Relaxed structures from a DFT study of interstitial W in HfO2 (P21/c)

They can include metastable forms and reference structures, such as a clean host or a free molecule. Learned potentials proposed many of the starting structures, and made any amorphous part.

A periodic cell (Hf48O96W, charge -4), relaxed in HSE06:
145
Lattice="-4.2489 10.3633 -5.2169 4.2489 10.3633 5.2169 11.0918 -5.1816 -5.2374" pbc="T T T"
Hf 7.573 5.369 -8.888
O 6.039 6.57 -7.889
O 6.551 3.799 -7.69
O 6.665 9.061 -7.73
O 8.498 0.87 -7.053
O 3.342 6.004 -7.055
O 8.438 11.232 -6.978
O 8.343 5.928 -6.885
Hf 5.084 10.129 -6.757
Hf 5.064 4.975 -6.736
Hf 7.324 2.359 -6.312
Hf 2.18 7.55 -6.343
Hf 7.312 7.548 -6.342
O 9.016 -1.708 -6.05
O 3.978 8.572 -6.08
O 9.057 8.613 -6.074
O 9.019 3.432 -5.985
O 3.898 3.471 -6.044
O 5.75 1.243 -5.364
O 10.755 -3.93 -5.31
O 10.844 1.273 -5.347
O 0.666 6.383 -5.34
O 5.757 6.412 -5.317
O 10.845 6.452 -5.322
O 5.726 11.606 -5.344
O 10.838 11.622 -5.338
O 0.657 11.691 -5.323
O 6.203 3.905 -5.087
O 1.412 8.976 -5.133
O 6.232 9.098 -5.126
O 3.007 6.805 -4.46
O 8.042 1.717 -4.414
O 8.028 6.95 -4.386
O 2.96 12.067 -4.431
O 8.01 12.1 -4.424
Hf -0.398 8.149 -4.274
W -1.012 10.882 -4.312
Hf 9.798 -2.356 -4.158
Hf 9.762 2.817 -4.151
Hf 4.645 7.957 -4.164
Hf 9.781 7.982 -4.155
Hf 4.633 13.157 -4.15
Hf 4.639 2.786 -4.141
Hf 9.737 13.152 -4.149
Hf -0.447 13.386 -4.073
O -2.495 12.468 -3.925
Hf 6.861 0.199 -3.693
Hf 11.966 0.236 -3.709
Hf 1.738 5.384 -3.688
Hf 6.873 5.396 -3.707
Hf 11.98 5.399 -3.715
Hf 1.708 10.514 -3.709
Hf 6.867 10.561 -3.726
Hf 12.032 10.618 -3.729
Hf 6.871 15.774 -3.719
O 8.614 9.518 -3.47
O 8.585 14.694 -3.46
O 8.604 -0.855 -3.437
O 3.464 4.254 -3.381
O 8.592 4.331 -3.424
O 3.499 9.432 -3.402
O 3.48 14.674 -3.429
O -1.894 9.288 -3.25
O 10.431 11.676 -2.751
O 5.281 16.867 -2.75
O 5.363 1.36 -2.747
O 10.411 1.351 -2.733
O 0.223 6.526 -2.72
O 5.313 6.516 -2.719
O 10.412 6.516 -2.732
O 5.309 11.686 -2.744
O 0.224 11.781 -2.679
O 5.806 -1.346 -2.563
O 0.666 3.851 -2.538
O 5.794 3.86 -2.492
O 10.889 3.86 -2.509
O 5.821 9.025 -2.515
O 10.898 9.018 -2.517
O 5.78 14.209 -2.528
O 0.721 9.015 -2.427
O 0.697 14.279 -2.443
O 2.682 1.17 -2.192
O 7.636 11.235 -1.876
O 7.635 0.855 -1.811
O 7.609 6.044 -1.802
O 12.714 6.042 -1.813
O 2.536 6.08 -1.82
O 2.528 11.24 -1.802
O 2.461 16.317 -1.783
Hf -0.936 10.146 -1.576
Hf 4.205 10.129 -1.554
Hf 9.346 10.146 -1.561
Hf 4.073 -0.165 -1.521
Hf -0.832 4.945 -1.543
Hf 4.227 4.967 -1.527
Hf 9.332 4.976 -1.531
Hf 4.224 15.32 -1.519
Hf -0.899 15.374 -1.479
Hf 6.444 2.357 -1.08
Hf 11.529 2.388 -1.1
Hf 1.31 7.553 -1.094
Hf 6.437 7.564 -1.094
Hf 11.564 7.567 -1.097
Hf 1.345 12.736 -1.07
Hf 6.444 12.731 -1.138
Hf 1.37 17.936 -1.1
O 3.229 18.714 -1.094
Hf 1.523 2.123 -0.825
O 8.177 3.449 -0.832
O 13.231 3.458 -0.84
O 3.041 8.647 -0.796
O 8.166 8.635 -0.844
O 3.071 13.803 -0.791
O 3.031 3.548 -0.703
O 9.982 6.442 -0.133
O 4.857 6.46 -0.11
O 4.872 11.622 -0.133
O 10.457 3.931 0.095
O 0.218 3.978 0.112
O 5.436 3.988 0.097
O 0.241 9.113 0.135
O 5.345 9.1 0.07
O 10.462 9.112 0.077
O 0.253 14.3 0.13
O 5.378 14.252 0.095
O 0.147 19.411 0.102
O 7.246 12.018 0.615
O 2.047 6.949 0.831
O 7.182 6.907 0.796
O 12.274 6.94 0.796
O 2.075 12.082 0.821
O 2.079 17.294 0.761
Hf 3.783 8.003 1.083
Hf 8.895 8.019 1.095
Hf 3.825 13.163 1.127
Hf 6.02 5.42 1.532
Hf 6 10.622 1.455
O 7.669 9.476 1.727
O 2.661 4.536 1.839
O 2.612 9.499 1.81
O 2.608 14.66 1.794
O 4.459 6.571 2.514
O 4.432 11.645 2.51
O 4.953 9.063 2.716
Hf 3.37 10.149 3.701

A periodic cell (Hf48O96W, charge -2), relaxed in HSE06:
145
Lattice="-4.2489 10.3633 -5.2169 4.2489 10.3633 5.2169 11.0918 -5.1816 -5.2374" pbc="T T T"
Hf 7.734 5.373 -8.893
O 6.161 6.525 -7.942
O 6.454 3.934 -7.718
O 6.656 9.027 -7.719
O 3.323 6.052 -7.064
O 8.539 6.129 -7.116
O 8.515 11.245 -7.014
O 8.346 0.64 -6.873
Hf 5.101 10.187 -6.781
Hf 5.008 4.995 -6.732
Hf 2.235 7.589 -6.375
Hf 7.072 2.427 -6.311
Hf 7.328 7.546 -6.327
O 3.963 8.617 -6.09
O -1.169 8.67 -6.058
O 9.063 -1.825 -6.039
O 3.866 3.441 -6.038
O 8.688 3.785 -6.004
O 9.033 8.666 -6.026
O 0.694 6.449 -5.389
O 5.751 6.451 -5.351
O 10.858 -3.977 -5.318
O 5.582 1.183 -5.283
O 10.884 6.459 -5.332
O 0.622 11.649 -5.349
O 5.724 11.633 -5.349
O 10.902 11.646 -5.302
O 10.974 1.069 -5.214
O 1.238 9.201 -5.245
O 6.087 3.944 -5.069
O 6.229 9.125 -5.123
O 7.949 1.74 -4.465
Hf 9.71 2.711 -4.466
O 2.938 6.93 -4.444
O 8.062 6.885 -4.449
O -2.145 12.023 -4.445
O 2.948 12.131 -4.445
O 8.03 12.083 -4.43
Hf -0.244 8.027 -4.292
Hf 4.672 7.993 -4.159
Hf 9.777 7.988 -4.155
Hf 9.762 -2.398 -4.133
Hf 4.596 2.796 -4.116
Hf -0.457 13.158 -4.132
Hf 4.657 13.179 -4.149
Hf 9.745 13.174 -4.126
Hf 6.858 0.205 -3.74
Hf 12.018 0.19 -3.659
Hf 1.759 5.411 -3.693
Hf 6.905 5.37 -3.711
Hf 11.976 5.386 -3.7
Hf 1.796 10.612 -3.728
Hf 6.866 10.581 -3.711
Hf 6.836 15.755 -3.742
Hf 11.981 10.605 -3.64
O 8.609 -0.842 -3.471
O 3.552 9.554 -3.479
O 3.449 4.327 -3.419
O 8.597 4.274 -3.433
O -1.59 9.462 -3.413
O 8.563 9.471 -3.428
O 3.469 14.683 -3.409
O 8.51 14.67 -3.45
O 5.281 16.886 -2.76
O 5.3 1.342 -2.725
O 10.426 1.34 -2.727
O 0.118 6.482 -2.747
O 5.298 6.509 -2.741
O 10.421 6.516 -2.742
O 0.229 11.722 -2.725
O 5.302 11.712 -2.739
O 10.273 11.665 -2.71
O 5.791 -1.338 -2.576
O 0.919 9.079 -2.634
O 0.689 3.823 -2.493
O 5.748 3.851 -2.484
O 10.969 3.885 -2.493
O 5.788 9.011 -2.505
O 10.883 9.007 -2.526
O 0.699 14.224 -2.472
O 5.769 14.215 -2.508
W -1.751 7.618 -2.25
O 2.515 0.872 -1.834
O 7.595 0.859 -1.833
O 7.615 6.042 -1.837
O 12.735 6.034 -1.804
O 2.461 6.07 -1.831
O 7.564 11.196 -1.794
O 2.538 11.279 -1.829
O 2.511 16.433 -1.787
Hf 4.245 -0.176 -1.584
Hf 9.348 4.923 -1.598
Hf -0.807 10.131 -1.575
Hf -0.882 4.909 -1.461
Hf 4.18 4.988 -1.526
Hf 4.203 10.128 -1.537
Hf 9.308 10.127 -1.536
Hf -0.859 15.34 -1.491
Hf 4.222 15.331 -1.534
Hf 1.322 2.35 -1.073
Hf 6.445 2.394 -1.106
Hf 11.541 2.387 -1.134
Hf 6.427 7.535 -1.11
Hf 11.551 7.542 -1.108
Hf 1.19 7.594 -1.106
Hf 1.342 12.744 -1.067
Hf 6.408 12.723 -1.099
Hf 1.344 17.942 -1.06
O 13.293 3.445 -0.814
O 3.031 3.466 -0.801
O 8.148 3.476 -0.816
O 8.145 8.604 -0.83
O 3.016 8.66 -0.816
O 3.048 13.846 -0.784
O 9.976 6.421 -0.151
O 4.86 6.435 -0.12
O 4.848 11.607 -0.118
O 0.266 3.83 0.147
O 5.342 3.937 0.122
O 10.456 3.913 0.082
O 0.281 9.144 0.109
O 5.352 9.095 0.1
O 10.476 9.079 0.067
O 0.248 14.318 0.133
O 5.344 14.299 0.11
O 0.274 19.44 0.142
O 2.087 6.899 0.81
O 7.168 6.893 0.792
O 12.266 6.909 0.806
O 2.086 12.087 0.818
O 7.118 12.105 0.812
O 2.218 17.236 0.876
Hf 8.892 7.975 1.044
Hf 3.751 7.982 1.059
Hf 3.785 13.179 1.103
Hf 5.996 5.399 1.531
Hf 5.983 10.564 1.511
O 2.65 4.292 1.836
O 2.638 9.509 1.808
O 7.729 9.505 1.76
O 2.61 14.671 1.836
O 4.452 6.526 2.517
O 4.436 11.685 2.51
O 4.941 9.02 2.742
Hf 3.355 10.133 3.706

A periodic cell (Hf48O96W), relaxed in HSE06:
145
Lattice="-4.2489 10.3633 -5.2169 4.2489 10.3633 5.2169 11.0918 -5.1816 -5.2374" pbc="T T T"
Hf 7.568 5.356 -8.885
O 6.061 6.564 -7.899
O 6.573 3.814 -7.701
O 6.679 9.049 -7.731
O 8.489 0.879 -7.049
O 3.344 5.963 -7.042
O 8.408 5.999 -7
O 8.461 11.236 -7.012
Hf 5.089 10.138 -6.757
Hf 5.066 4.957 -6.726
Hf 2.232 7.517 -6.367
Hf 7.301 2.375 -6.332
Hf 7.294 7.555 -6.321
O 9.03 -1.717 -6.053
O 3.986 8.569 -6.092
O 9.037 8.634 -6.069
O 3.895 3.432 -6.021
O 9.008 3.461 -6.009
O -1.218 8.817 -5.917
O 5.75 1.255 -5.387
O 10.879 6.46 -5.415
O 10.868 11.627 -5.355
O 10.789 -3.911 -5.339
O 10.849 1.273 -5.338
O 0.651 6.426 -5.342
O 5.745 6.419 -5.318
O 1.354 9.023 -5.27
O 5.701 11.607 -5.333
O 6.213 3.915 -5.109
O 6.225 9.102 -5.107
W -1.139 10.642 -4.748
O 2.97 6.855 -4.452
O 8.059 1.733 -4.444
O 8.056 6.91 -4.431
O 2.888 12.078 -4.449
O 8.004 12.073 -4.43
Hf 4.653 2.804 -4.153
Hf -0.352 8.015 -4.156
Hf 4.638 7.986 -4.151
Hf 9.769 7.999 -4.172
O -2.31 12.328 -4.226
Hf 9.768 -2.376 -4.146
Hf 9.77 2.817 -4.142
Hf 9.716 13.137 -4.146
Hf 4.61 13.153 -4.139
Hf -0.461 13.322 -4.149
Hf 6.929 0.205 -3.783
Hf 1.654 10.508 -3.789
Hf 11.971 0.239 -3.701
Hf 1.781 5.397 -3.695
Hf 6.874 5.404 -3.714
Hf 11.998 5.398 -3.72
Hf 6.843 10.569 -3.701
Hf 12.025 10.597 -3.727
Hf 6.881 15.739 -3.728
O 8.643 -0.833 -3.465
O 8.582 9.497 -3.451
O 3.486 4.299 -3.408
O 8.587 4.315 -3.427
O 3.439 9.465 -3.424
O 3.453 14.661 -3.395
O 8.588 14.674 -3.443
O -1.835 9.323 -3.317
O -0.095 11.537 -2.999
O 5.371 1.321 -2.819
O 10.43 6.515 -2.777
O 10.431 11.677 -2.765
O 5.298 16.847 -2.764
O 5.907 -1.418 -2.652
O 10.411 1.351 -2.726
O 0.232 6.499 -2.701
O 5.311 6.525 -2.727
O 5.269 11.691 -2.723
O 10.907 9.024 -2.55
O 0.687 3.83 -2.478
O 5.79 3.845 -2.515
O 10.899 3.859 -2.517
O 0.669 9.015 -2.48
O 5.749 9.045 -2.495
O 0.674 14.156 -2.495
O 5.774 14.186 -2.501
O 2.389 11.257 -1.871
O 7.613 0.842 -1.84
O 12.729 6.046 -1.826
O 2.535 6.08 -1.813
O 7.614 6.064 -1.828
O 7.603 11.23 -1.821
O 2.549 16.488 -1.825
Hf 4.429 -0.24 -1.705
O 2.603 0.87 -1.647
Hf 9.33 4.975 -1.553
Hf 9.342 10.15 -1.576
Hf 4.153 10.167 -1.56
Hf -0.882 4.979 -1.522
Hf 4.244 4.989 -1.539
Hf -0.94 10.133 -1.5
Hf 4.245 15.342 -1.531
Hf -0.902 15.354 -1.515
Hf 6.472 2.378 -1.121
Hf 11.519 2.378 -1.096
Hf 1.329 7.553 -1.081
Hf 6.432 7.575 -1.108
Hf 11.573 7.569 -1.132
Hf 6.423 12.72 -1.085
Hf 1.308 2.389 -1.039
Hf 1.384 12.788 -1.037
Hf 1.336 17.941 -1.044
O 3.032 3.501 -0.802
O 8.162 3.465 -0.822
O 13.222 3.455 -0.833
O 8.159 8.648 -0.841
O 3.028 8.673 -0.787
O 3.061 13.856 -0.765
O 4.856 1.33 -0.233
O 9.996 6.442 -0.164
O 4.866 6.486 -0.115
O 4.848 11.618 -0.109
O 10.482 9.117 0.023
O 10.44 3.919 0.101
O 0.237 3.951 0.108
O 5.381 4.006 0.085
O 0.224 9.125 0.117
O 5.355 9.129 0.122
O 0.253 14.311 0.107
O 5.372 14.278 0.124
O 0.128 19.423 0.127
O 2.054 6.943 0.821
O 7.207 6.89 0.757
O 12.27 6.927 0.792
O 2.092 12.096 0.821
O 7.174 12.056 0.833
O 2.127 17.252 0.768
Hf 8.943 7.959 1.007
Hf 3.789 7.995 1.091
Hf 3.831 13.169 1.119
Hf 6.032 5.443 1.518
Hf 6.01 10.542 1.536
O 2.66 4.459 1.791
O 7.731 9.442 1.787
O 2.632 9.512 1.814
O 2.636 14.671 1.813
O 4.467 6.529 2.512
O 4.503 11.684 2.533
O 4.943 9.04 2.748
Hf 3.344 10.133 3.72

A periodic cell (Hf48O96W, charge +4), relaxed in HSE06:
145
Lattice="-4.2489 10.3633 -5.2169 4.2489 10.3633 5.2169 11.0918 -5.1816 -5.2374" pbc="T T T"
Hf 7.767 5.388 -8.941
O 6.196 6.508 -8.009
O 6.652 9.027 -7.762
O 6.672 3.854 -7.748
O 3.377 6.047 -7.064
O 8.467 0.867 -7.028
O 8.496 6.043 -7.039
O 8.485 11.239 -7.045
Hf 5.102 4.973 -6.795
Hf 5.082 10.15 -6.781
Hf 7.324 7.562 -6.362
Hf 7.287 2.379 -6.323
Hf 2.206 7.549 -6.339
O 3.929 8.619 -6.078
O 9.021 -1.725 -6.044
O 9.019 3.445 -6.045
O 3.927 3.475 -6.034
O 9.035 8.636 -6.044
O -1.224 8.668 -5.998
O 10.89 -3.902 -5.46
O 10.856 1.267 -5.352
O 5.762 6.433 -5.394
O 5.75 11.625 -5.384
O 5.717 1.253 -5.333
O 0.633 6.467 -5.331
O 10.839 6.451 -5.299
O 0.602 11.614 -5.309
O 10.855 11.619 -5.344
O 6.243 9.115 -5.187
O 6.215 3.922 -5.126
O 1.103 9.119 -5.113
O 2.979 6.869 -4.476
O 8.078 12.104 -4.472
O 8.013 1.725 -4.422
O 8.023 6.922 -4.426
O -2.146 12.111 -4.371
O 2.914 12.056 -4.346
Hf 9.754 -2.371 -4.162
Hf 9.717 2.771 -4.156
Hf 4.717 7.918 -4.247
Hf 9.732 8.001 -4.152
Hf 4.651 13.163 -4.165
Hf 9.79 13.184 -4.161
Hf 4.668 2.807 -4.136
Hf -0.469 7.966 -4.13
Hf -0.414 13.196 -4.096
Hf 6.961 10.583 -3.814
Hf 6.853 0.208 -3.697
Hf 11.981 0.199 -3.698
Hf 1.812 5.449 -3.696
Hf 6.89 5.373 -3.74
Hf 1.725 10.521 -3.721
Hf 11.952 10.594 -3.698
Hf 6.882 15.75 -3.717
Hf 11.703 5.376 -3.599
O 8.584 -0.863 -3.45
O 3.467 9.422 -3.498
O 8.64 9.534 -3.453
O 3.459 4.278 -3.38
O 8.615 4.328 -3.421
O -1.601 9.509 -3.405
O 3.498 14.675 -3.414
O 8.593 14.66 -3.443
O 10.427 1.34 -2.752
O 5.314 6.474 -2.768
O 5.377 11.683 -2.836
O 5.259 1.324 -2.713
O 0.208 6.487 -2.71
O 10.314 6.542 -2.683
O 0.288 11.697 -2.674
O 10.408 11.714 -2.731
O 5.312 16.872 -2.73
O 5.914 8.927 -2.629
O 5.763 -1.331 -2.496
O 0.662 3.76 -2.488
O 5.798 3.823 -2.512
O 10.862 3.856 -2.488
O 0.695 9.018 -2.484
O 10.903 9.03 -2.51
O 0.687 14.217 -2.498
O 5.786 14.199 -2.513
O 12.69 6.045 -1.876
Hf 4.438 10.126 -1.893
O 7.609 11.23 -1.857
O 2.392 0.891 -1.827
O 7.59 0.86 -1.806
O 7.587 6.017 -1.803
O 2.557 6.136 -1.827
O 2.531 16.439 -1.82
Hf 4.259 4.985 -1.554
O 2.586 11.156 -1.553
Hf 4.216 -0.221 -1.503
Hf 9.285 4.946 -1.478
Hf -0.919 4.977 -1.506
Hf -0.906 10.134 -1.508
Hf 9.338 10.159 -1.532
Hf -0.907 15.337 -1.514
Hf 4.241 15.36 -1.538
Hf 6.418 2.355 -1.084
Hf 11.553 2.374 -1.113
Hf 1.297 7.548 -1.069
Hf 6.497 7.518 -1.138
Hf 11.547 7.572 -1.082
Hf 1.274 12.809 -1.093
Hf 6.517 12.775 -1.148
Hf 1.336 17.915 -1.073
Hf 1.41 2.467 -0.973
O 13.276 3.479 -0.864
O 8.129 3.435 -0.799
O 8.133 8.672 -0.804
O 3.014 13.87 -0.774
O 3.081 3.515 -0.748
O 2.969 8.824 -0.684
O 4.8 11.731 -0.244
O 9.968 6.434 -0.106
O 4.876 6.501 -0.138
O 0.242 3.943 0.111
O 10.455 3.919 0.093
O 5.379 3.951 0.109
O 0.212 9.115 0.138
O 10.458 9.097 0.105
O 5.176 9.292 0.075
O 0.259 14.27 0.112
O 5.374 14.34 0.107
O 0.24 19.487 0.104
W 3.301 10.571 0.296
O 2.093 6.865 0.785
O 7.165 6.93 0.781
O 12.306 6.885 0.766
O 2.068 12.002 0.767
O 7.162 12.084 0.751
O 2.065 17.265 0.817
Hf 3.826 7.816 1.122
Hf 8.921 7.967 1.077
Hf 3.838 13.364 1.082
Hf 6.062 5.386 1.524
Hf 6.123 10.569 1.53
O 2.527 9.439 1.718
O 2.62 4.307 1.825
O 7.719 9.454 1.838
O 2.588 14.691 1.822
O 4.187 11.435 2.055
O 4.463 6.451 2.508
O 4.857 8.971 2.707
Hf 3.348 10.147 3.708

A periodic cell (Hf48O96W, charge +5, net moment 1 μB), relaxed in HSE06:
145
Lattice="-4.2489 10.3633 -5.2169 4.2489 10.3633 5.2169 11.0918 -5.1816 -5.2374" pbc="T T T"
Hf 7.753 5.373 -8.94
O 6.189 6.536 -7.964
O 6.668 3.853 -7.782
O 6.61 9.047 -7.717
O 8.502 0.855 -7.082
O 3.401 6.08 -7.08
O 8.496 6.075 -7.073
O 8.455 11.222 -7.046
Hf 5.14 5.062 -6.861
Hf 5.077 10.163 -6.725
Hf 7.422 2.386 -6.442
Hf 2.236 7.503 -6.306
Hf 7.332 7.601 -6.348
O 3.892 3.523 -6.113
O 9.074 3.47 -6.063
O 9.042 -1.738 -6.048
O -1.227 8.637 -6.005
O 3.885 8.67 -5.992
O 9.037 8.662 -6.046
O 5.803 1.294 -5.475
O 5.765 6.489 -5.367
O 10.873 6.455 -5.394
O 10.845 11.61 -5.372
O 10.734 -3.963 -5.302
O 10.843 1.244 -5.336
O 0.637 6.464 -5.316
O 5.678 11.63 -5.318
O 6.33 4.036 -5.221
O 6.223 9.13 -5.115
O 1.099 9.191 -5.099
Hf 4.891 2.832 -4.577
O 8.028 1.738 -4.479
O 8.088 6.921 -4.461
O -2.209 12.088 -4.489
O 2.992 6.8 -4.437
O 2.822 12.068 -4.421
O 8.012 12.088 -4.411
Hf 4.689 7.963 -4.165
Hf 9.812 8.01 -4.174
Hf 9.755 13.155 -4.171
Hf 9.691 -2.374 -4.11
O 2.991 1.809 -4.138
Hf 9.773 2.806 -4.147
Hf -0.48 7.977 -4.116
Hf -0.471 13.181 -4.107
Hf 4.659 13.176 -4.105
Hf 6.926 0.199 -3.768
Hf 6.976 5.482 -3.759
Hf 11.992 10.564 -3.761
Hf 11.958 0.227 -3.686
Hf 1.716 5.399 -3.69
Hf 11.984 5.399 -3.731
Hf 6.869 10.577 -3.691
Hf 6.871 15.759 -3.736
Hf 1.847 10.479 -3.575
O 8.614 14.714 -3.478
O 8.573 -0.85 -3.413
O 8.547 4.265 -3.403
O 3.516 9.435 -3.362
O -1.627 9.498 -3.421
O 8.585 9.493 -3.427
O 3.455 14.645 -3.387
O 3.397 4.084 -3.3
O 5.163 1.226 -2.918
O 5.316 6.435 -2.753
O 10.405 6.514 -2.767
O 0.231 11.677 -2.838
O 10.445 11.692 -2.79
O 10.38 1.339 -2.719
O 0.205 6.504 -2.718
O 5.287 11.694 -2.698
O 5.31 16.85 -2.725
O 5.803 -1.38 -2.511
O 5.533 3.612 -2.48
O 0.658 3.825 -2.474
O 10.886 3.847 -2.517
O 0.679 9.011 -2.489
O 5.811 8.99 -2.501
O 10.917 9.027 -2.547
O 0.656 14.198 -2.508
O 5.784 14.194 -2.512
W 3.704 2.376 -2.327
O 7.549 0.881 -1.858
O 2.51 0.973 -1.844
O 7.613 6.044 -1.848
O 12.692 6.029 -1.814
O 2.516 6.054 -1.82
O 2.528 11.193 -1.756
O 2.495 16.411 -1.791
O 7.605 11.257 -1.739
Hf 9.344 10.14 -1.594
Hf 4.278 -0.418 -1.529
Hf -0.91 4.979 -1.532
Hf 9.372 4.989 -1.547
Hf 4.269 5.172 -1.484
Hf 4.261 10.108 -1.492
Hf -0.883 10.173 -1.539
Hf -0.898 15.341 -1.542
Hf 4.206 15.348 -1.524
Hf 11.525 2.366 -1.094
Hf 1.312 7.564 -1.057
Hf 6.507 7.575 -1.082
Hf 11.558 7.564 -1.13
Hf 1.355 12.753 -1.099
Hf 6.382 12.776 -1.13
Hf 1.292 17.91 -1.085
Hf 1.012 2.388 -0.969
Hf 6.572 2.407 -1.045
O 2.98 3.473 -0.922
O 13.255 3.412 -0.842
O 8.152 3.525 -0.757
O 3.048 8.625 -0.794
O 8.177 8.657 -0.8
O 3.086 13.793 -0.806
O 4.622 1.532 -0.59
O 9.985 6.45 -0.144
O 4.901 6.511 -0.105
O 4.968 11.608 -0.072
O 0.201 3.91 0.144
O 10.448 3.92 0.106
O 5.271 3.991 0.107
O 0.246 9.106 0.116
O 5.358 9.095 0.105
O 10.468 9.139 0.074
O 0.269 14.288 0.081
O 5.378 14.291 0.115
O 0.236 19.466 0.081
O 2.065 6.882 0.804
O 7.218 6.877 0.784
O 12.243 6.945 0.794
O 2.072 12.093 0.811
O 2.06 17.281 0.806
Hf 3.754 7.976 1.093
Hf 8.923 7.961 1.06
Hf 3.772 13.164 1.094
Hf 6.018 5.404 1.539
Hf 5.933 10.483 1.51
O 2.59 4.294 1.761
O 7.68 9.442 1.841
O 2.609 9.496 1.801
O 2.639 14.689 1.782
O 4.44 6.517 2.488
O 4.425 11.67 2.546
O 4.929 9.043 2.708
Hf 3.29 10.107 3.694

A periodic cell (Hf48O96W, charge +6), relaxed in HSE06:
145
Lattice="-4.2489 10.3633 -5.2169 4.2489 10.3633 5.2169 11.0918 -5.1816 -5.2374" pbc="T T T"
Hf 7.396 5.373 -8.809
O 6.039 6.543 -7.893
O 6.613 3.853 -7.708
O 6.645 9.027 -7.724
O 8.484 0.888 -7.053
O 8.437 6.05 -7.122
O 3.341 5.983 -7.025
O 8.456 11.223 -7.025
Hf 5.043 4.935 -6.688
Hf 5.086 10.158 -6.743
Hf 2.291 7.465 -6.357
Hf 7.305 2.385 -6.342
Hf 7.296 7.573 -6.297
O 9.034 3.494 -6.102
O 9.036 -1.724 -6.05
O 3.869 3.432 -6.019
O 9.018 8.633 -6.041
O 3.866 8.675 -6.014
O -1.273 8.935 -5.918
O 10.89 6.473 -5.46
O 5.763 1.267 -5.399
O 0.622 6.534 -5.36
O 10.86 11.632 -5.358
O 10.844 -3.901 -5.292
O 10.851 1.256 -5.341
O 5.714 6.43 -5.322
O 5.695 11.613 -5.329
O 6.205 3.919 -5.13
O 6.2 9.093 -5.114
O 0.797 9.369 -5.038
W -1.008 10.577 -4.959
O 8.095 1.756 -4.49
O 8.057 6.878 -4.455
O 2.849 12.089 -4.469
O 2.917 6.915 -4.442
O -2.159 11.949 -4.426
O 8 12.089 -4.424
Hf 9.721 -2.367 -4.151
Hf 4.642 2.808 -4.188
Hf 9.806 2.831 -4.163
Hf 9.747 7.996 -4.156
Hf 9.703 13.124 -4.166
Hf -0.399 7.772 -4.072
Hf 4.684 7.955 -4.136
Hf 4.659 13.161 -4.131
Hf -0.409 13.38 -4.121
Hf 7.014 0.236 -3.859
Hf 6.897 15.716 -3.756
Hf 11.939 0.231 -3.688
Hf 1.824 5.373 -3.685
Hf 6.885 5.383 -3.718
Hf 12.021 5.395 -3.72
Hf 6.847 10.567 -3.696
Hf 11.975 10.576 -3.701
Hf 1.898 10.557 -3.63
O 8.649 -0.824 -3.458
O -1.697 9.537 -3.549
O 3.491 4.298 -3.406
O 8.593 4.291 -3.446
O 3.466 9.428 -3.364
O 8.58 9.503 -3.449
O 3.451 14.64 -3.379
O 8.63 14.696 -3.431
O -0.054 11.431 -3.218
O 5.378 1.306 -2.883
O 10.445 6.513 -2.79
O 10.423 11.708 -2.761
O 5.328 16.826 -2.776
O 10.396 1.353 -2.727
O 0.224 6.443 -2.703
O 5.306 6.495 -2.726
O 5.238 11.678 -2.712
O 5.911 -1.451 -2.611
O 5.777 3.818 -2.519
O 0.675 3.861 -2.496
O 10.926 3.857 -2.534
O 0.577 8.966 -2.488
O 5.762 9.022 -2.499
O 10.907 9.043 -2.546
O 0.661 14.131 -2.486
O 5.792 14.175 -2.521
Hf 4.505 -0.239 -2.057
O 7.578 0.851 -1.868
O 7.623 6.036 -1.847
O 12.741 6.041 -1.813
O 2.53 6.067 -1.815
O 2.381 11.249 -1.797
O 7.577 11.222 -1.802
O 2.563 16.53 -1.825
Hf 9.355 4.972 -1.592
Hf 9.325 10.154 -1.567
Hf 4.258 15.352 -1.566
O 2.534 0.765 -1.488
Hf -0.923 4.986 -1.51
Hf 4.237 4.99 -1.536
Hf 4.224 10.129 -1.495
Hf -0.894 10.167 -1.486
Hf -0.934 15.335 -1.5
Hf 6.538 2.43 -1.154
Hf 11.574 7.569 -1.153
Hf 11.527 2.377 -1.108
Hf 1.238 2.489 -1.096
Hf 1.338 7.548 -1.061
Hf 6.451 7.538 -1.128
Hf 6.407 12.717 -1.09
Hf 1.258 17.911 -1.092
Hf 1.41 12.852 -0.954
O 8.177 8.61 -0.864
O 13.269 3.434 -0.841
O 2.991 3.494 -0.758
O 8.175 3.464 -0.822
O 3.023 8.659 -0.779
O 3.084 13.888 -0.751
O 4.671 1.316 -0.361
O 10.011 6.426 -0.186
O 4.882 6.451 -0.106
O 4.84 11.616 -0.089
O 10.487 9.114 0.041
O 0.256 3.904 0.117
O 10.451 3.914 0.088
O 5.366 3.951 0.104
O 0.245 9.134 0.11
O 5.346 9.114 0.094
O 0.237 14.316 0.114
O 5.378 14.328 0.105
O 0.211 19.485 0.129
O 7.225 6.863 0.738
O 2.057 6.901 0.828
O 12.259 6.928 0.794
O 2.077 17.32 0.789
Hf 8.971 7.87 0.932
O 7.16 12.039 0.889
O 2.093 12.14 0.865
Hf 3.768 7.959 1.085
Hf 3.824 13.216 1.119
Hf 6.055 5.447 1.526
Hf 5.918 10.532 1.467
O 7.698 9.421 1.714
O 2.577 4.312 1.827
O 2.662 9.526 1.804
O 2.63 14.715 1.806
O 4.45 6.487 2.514
O 4.536 11.71 2.544
O 4.947 9.021 2.725
Hf 3.333 10.136 3.708
